First-principles data

## aqueous equilibrium [Co(SO4)(H2O)5] + SO4²⁻ ⇌ [Co(SO4)2(H2O)4]²⁻ + H2O, ligand, in any protonation state: sulfate
PBE0-D3(BJ)/SMD//B3LYP-D4 with no outer waters results
remark: the same calculation in ωB97M-V/SMD missed its lab check; the method's mean absolute error on like measurements is 8.8 log units
common logarithm of the equilibrium binding constant at 25 °C: 7.6